## layered Y-doped Pca2₁ ZrO2, Y on 12.5% of cation sites filling adjacent cation planes ⊥ b in turn, with compensating vacancies on 3.12% of O sites, fully relaxed (zero stress), Zr28Y4O62 supercell, single ferroelectric domain, Voigt axes 1 ∥ long lattice vector and 3 ∥ P counted from fluorite
PBEsol results
remark: not checked against measurements; the polar phase is strongly distorted
elastic constant C11: 325 GPa
elastic constant C22: 378 GPa
elastic constant C33: 374 GPa
elastic constant C23: 129 GPa
elastic constant C13: 104 GPa
elastic constant C12: 123 GPa

## polar orthorhombic (Pca21) Hf0.5Zr0.5O2 with Gd on 12.5% of the cation sites and compensating vacancies on 3.12% of the O sites, zero external stress, one Hf14Zr14Gd4O62 SQS supercell, one domain, index 1 for the long axis and 3 for the polar axis, pointing along P relative to fluorite
r2SCAN+rVV10 results
remark: not checked against measurements
elastic constant C11: 331 GPa
elastic constant C22: 375 GPa
elastic constant C33: 378 GPa
elastic constant C23: 132 GPa
elastic constant C13: 117 GPa
elastic constant C12: 146 GPa

## wurtzite Al0.75Sc0.25N co-doped with Hf on 2.08% of cation sites and C on 2.08% of anion sites, no applied stress, one SQS realization with cell contents Al35Sc12HfCN47, uniformly poled (one domain)
LDA results
remark: not checked against measurements
elastic constant C11: 323 GPa
elastic constant C12: 157 GPa
elastic constant C13: 137 GPa
elastic constant C33: 215 GPa
elastic constant C44: 103 GPa

## ZrO2 in space group Pca2₁ (No. 29), ε_biax = -1%, (101) film, monodomain, axes: 1 long, 3 along P (P = 0 in fluorite)
LDA results
remark: not checked against measurements
elastic constant C11: 424 GPa
elastic constant C22: 388 GPa
elastic constant C33: 371 GPa
elastic constant C23: 134 GPa
elastic constant C13: 137 GPa
elastic constant C12: 183 GPa

## cation-deficient wurtzite Al0.67Sc0.33N with 2.08% of cation sites vacant to compensate Hf on 6.25% of cation sites, no applied stress, one SQS realization with cell contents Al28Sc16Hf3N48, uniformly poled (one domain)
PBEsol results
remark: not checked against measurements
elastic constant C11: 274 GPa
elastic constant C12: 149 GPa
elastic constant C13: 130 GPa
elastic constant C33: 163 GPa
elastic constant C44: 99 GPa

## polar orthorhombic (Pca21) HfO2 with Ti on 12.5% of the cation sites, (001) film at +2% biaxial strain, one quasi-random Hf28Ti4O64 cell, single domain, axis 1 the long one and 3 along the polarization as counted from fluorite
r2SCAN+rVV10 results
remark: not checked against measurements
elastic constant C11: 103 GPa
elastic constant C22: 346 GPa
elastic constant C33: 349 GPa
elastic constant C23: 89 GPa
elastic constant C13: 11 GPa
elastic constant C12: 6 GPa

## Hf0.5Zr0.5O2 in space group Pca2₁ (No. 29), (111) film, +2% biaxial strain, Hf16Zr16O64 SQS cell, single domain, axis 1 = long axis, axis 3 ∥ P (fluorite reference)
r2SCAN+rVV10 results
remark: not checked against measurements
elastic constant C11: 318 GPa
elastic constant C22: 385 GPa
elastic constant C33: 380 GPa
elastic constant C23: 116 GPa
elastic constant C13: 83 GPa
elastic constant C12: 112 GPa

## (Mg, Ta)-codoped w-GaN with Mg on 8.33% and Ta on 4.17% of cation sites, no applied stress, one SQS realization with cell contents Ga42Mg4Ta2N48, uniformly poled (one domain)
PBEsol results
remark: not checked against measurements
elastic constant C11: 315 GPa
elastic constant C12: 124 GPa
elastic constant C13: 97 GPa
elastic constant C33: 335 GPa
elastic constant C44: 84 GPa

## wurtzite AlN with Si on 6.25% of the cation sites and compensating vacancies on 2.08% of the cation sites, (0001) film at +3% biaxial strain, one quasi-random Al44Si3N48 cell, single domain
r2SCAN+rVV10 results
remark: not checked against measurements
elastic constant C11: 342 GPa
elastic constant C12: 94 GPa
elastic constant C13: 101 GPa
elastic constant C33: 285 GPa
elastic constant C44: 128 GPa

## w-AlN:Sc with Sc at 8.33% of cation sites, (0001) film, +3% biaxial strain, one Al44Sc4N48 SQS, single-domain
LDA results
remark: not checked against measurements
elastic constant C11: 325 GPa
elastic constant C12: 114 GPa
elastic constant C13: 120 GPa
elastic constant C33: 224 GPa
elastic constant C44: 124 GPa

## wurtzite AlN with Ca on 4.17% of the cation sites and Ta on 2.08% of the cation sites, stress-free, one quasi-random Al45Ca2TaN48 cell, single domain
r2SCAN results
remark: not checked against measurements
elastic constant C11: 372 GPa
elastic constant C12: 135 GPa
elastic constant C13: 111 GPa
elastic constant C33: 339 GPa
elastic constant C44: 112 GPa

## Ga- and Ta-codoped o-Hf0.5Zr0.5O2 (Pca2₁), Ga at 3.12% and Ta at 3.12% of the cation sublattice, zero external stress, one Hf15Zr15GaTaO64 SQS supercell, one domain, index 1 for the long axis and 3 for the polar axis, pointing along P relative to fluorite
PBEsol results
remark: not checked against measurements
elastic constant C11: 355 GPa
elastic constant C22: 379 GPa
elastic constant C33: 375 GPa
elastic constant C23: 126 GPa
elastic constant C13: 107 GPa
elastic constant C12: 137 GPa